Simulation summary

A neutral Sn vacancy in RaAg2SnS4 (space group I222) (32-atom cell) was studied in r2SCAN+rVV10 (remark: doubtful: the moment doesn't fit the electron count, so bands are partly filled on this k-mesh), where its M_tot per cell equals 2.262 μB and its maximum site-projected spin moment equals 0.341 μB.
A neutral vanadium antisite on the Mn site in VWMoMn (space group F-43m, cubic) (supercell size: 32 atoms) was studied in r2SCAN+rVV10 (remark: doubtful: the moment doesn't fit the electron count, so bands are partly filled on this k-mesh), where its M_tot per cell equals 2.658 μB and its maximum site-projected spin moment equals 1.776 μB.